First-principles data

* Mg₄In₃ (Immm, orthorhombic), (110) surface, 7.8 Å thin film: DFT (PBEsol) (remark: doubtful) density of states within about 0.2 eV of the Fermi energy 0.402 states/eV per atom
* WMoCr (P4/nmm, tetragonal), (100) surface, 9.1 Å thin film: DFT-LDA work function 4.4 eV
* SrSn₂Te₃ (Immm, orthorhombic), (010) surface, 9.6 Å thin film: HSEsol computed minimum direct band gap 1.245 eV
* Ti₄AgZn (P4/mmm, tetragonal), (110) surface, 4.2 Å thin film: BEEF-vdW density of states within about 0.2 eV of the Fermi energy 1.497 states/eV per atom
* iron (Fe) (Fm3̄m, cubic), (001) surface, 10.2 Å thin film: DFT (PBEsol) work function 4.9 eV [observed: Fe (bcc, Im-3m): work function 4.68 eV (single crystal, (001) face)]
* Zr₃Pt₄Si₄ (Immm, orthorhombic), neutral Si on the Zr site (Si_Zr) (13-fold site), 33-site supercell: DFT (PBEsol) density of states within about 0.4 eV of the Fermi energy 0.375 states/eV per atom
* FeCo₆Ni₂ (C2/m, monoclinic): EAM (force field) bulk modulus 172 GPa
* Cs₂KCrBr₆ (Fm3̄m, cubic), (110) surface, 7.9 Å thin film: HSE12 net spin moment 0.3 μ_B/atom